When Co4Pt5Cd (space group P4/mmm) is calculated with DFT-r2SCAN, the density of states within about 0.2 eV of the Fermi level is 0.721 states/eV per atom, the spin polarisation near the Fermi level is -60.70 %, the largest spin moment on one atom is 2.210 μB and the orbital moment of the most magnetic element is 0.109 μB. We ran DFT-HSE06 on IrRh6Cd (space group P4/mmm) (remark: doubtful: the average over energy may be far from the value at the Fermi level itself, and can even change the other way) and found that its density of states within about 0.2 eV of the Fermi level is 0.616 states/eV per atom. We ran DFT-PBEsol on Pt6SnTa (space group #123) (on the lattice of TaPt6Ga) and found that its density of states within about 0.2 eV of the Fermi level is 0.525 states/eV per atom, its shear modulus (Hill average) is 101.1 GPa, its Young's modulus (Hill average) is 273.8 GPa, its elastic constant C11 is 434.9 GPa, its elastic constant C12 is 248.5 GPa and its elastic constant C13 is 257.1 GPa. When GeMnSe4 (space group #12) is calculated with DFT-PBEsol, the density of states within about 0.2 eV of the Fermi level is 0.331 states/eV per atom, the spin polarisation near the Fermi level is 5.47 % and the largest spin moment on one atom is 3.165 μB. We ran DFT-PBEsol on NSiY3 (space group #63) (-1% biaxial strain in the (001) plane) and found that its density of states within about 0.2 eV of the Fermi level is 0.896 states/eV per atom, its energy relative to the unstrained cell is 2.206 meV/atom and its mean in-plane stress, positive in tension is -1.587 GPa. We ran HLE17 on AgCu2Pt (space group #13) (+2% biaxial strain in the (001) plane) and found that its density of states within about 0.2 eV of the Fermi level is 0.282 states/eV per atom. We ran MS-PBEl on HfSe4Ta (space group #164) (+1.5% biaxial strain in the (0001) plane) and found that its density of states within about 0.2 eV of the Fermi level is 0.408 states/eV per atom. We ran DFT-PBEsol on NbRu5Si4 (space group #123) and found that its density of states within about 0.2 eV of the Fermi level is 0.389 states/eV per atom.